the gas-phase reaction InMe2(CF3) → InMe(CF3) + Me by a collision-limit estimate on ωB97M(2)//PBE0-D3(BJ) (remark: not checked against measurements) → log10 of an upper bound on the high-pressure rate constant in s⁻¹ at 200 °C -12.7, log10 of an upper bound on the high-pressure rate constant in s⁻¹ at 300 °C -7.4, log10 of an upper bound on the high-pressure rate constant in s⁻¹ at 400 °C -3.7
gas-phase reaction SnCl3(NEt2) → SnCl2(NEt2) + Cl by a collision-limit estimate on PBE0-D3(BJ) (remark: not checked against measurements) → log10 of an upper bound on the high-pressure rate constant in s⁻¹ at 200 °C -17.6, log10 of an upper bound on the high-pressure rate constant in s⁻¹ at 300 °C -11.5, log10 of an upper bound on the high-pressure rate constant in s⁻¹ at 400 °C -7.2
gas-phase reaction CrO2F2 → CrO2F + F by a collision-limit estimate on r2SCAN-D4//PBE0-D3(BJ) (remark: not checked against measurements) → log10 of an upper bound on the high-pressure rate constant in s⁻¹ at 200 °C -32.9, log10 of an upper bound on the high-pressure rate constant in s⁻¹ at 300 °C -24.1, log10 of an upper bound on the high-pressure rate constant in s⁻¹ at 400 °C -17.8
the gas-phase reaction Te(SiMe3)2 → Te(SiMe3) + SiMe3 by a collision-limit estimate on ωB97M-V//PBE0-D3(BJ) (remark: not checked against measurements; spin-orbit coupling is treated only roughly) → log10 of an upper bound on the high-pressure rate constant in s⁻¹ at 200 °C -12.4, log10 of an upper bound on the high-pressure rate constant in s⁻¹ at 300 °C -6.8, log10 of an upper bound on the high-pressure rate constant in s⁻¹ at 400 °C -2.9
gas-phase reaction SeH(tBu) → SeH + tBu by a collision-limit estimate on ωB97M-V//PBE0-D3(BJ) (remark: not checked against measurements) → log10 of an upper bound on the high-pressure rate constant in s⁻¹ at 200 °C -8.6, log10 of an upper bound on the high-pressure rate constant in s⁻¹ at 300 °C -3.9, log10 of an upper bound on the high-pressure rate constant in s⁻¹ at 400 °C -0.6
gas-phase reaction AlEt3 → AlEt2 + Et by a collision-limit estimate on CCSD(T)//PBE0-D3(BJ) (remark: not checked against measurements) → log10 of an upper bound on the high-pressure rate constant in s⁻¹ at 200 °C -15.5, log10 of an upper bound on the high-pressure rate constant in s⁻¹ at 300 °C -9.3, log10 of an upper bound on the high-pressure rate constant in s⁻¹ at 400 °C -5.0
gas-phase reaction Ge(SiMe3)4 → Ge(SiMe3)3 + SiMe3 by a collision-limit estimate on ωB97M(2)//PBE0-D3(BJ) (remark: not checked against measurements) → log10 of an upper bound on the high-pressure rate constant in s⁻¹ at 200 °C -13.4, log10 of an upper bound on the high-pressure rate constant in s⁻¹ at 300 °C -7.3, log10 of an upper bound on the high-pressure rate constant in s⁻¹ at 400 °C -3.0
gas-phase reaction SnMe(OH)3 → Sn(OH)3 + Me by a collision-limit estimate on r2SCAN-D4//PBE0-D3(BJ) (remark: not checked against measurements) → log10 of an upper bound on the high-pressure rate constant in s⁻¹ at 200 °C -9.8, log10 of an upper bound on the high-pressure rate constant in s⁻¹ at 300 °C -4.9, log10 of an upper bound on the high-pressure rate constant in s⁻¹ at 400 °C -1.4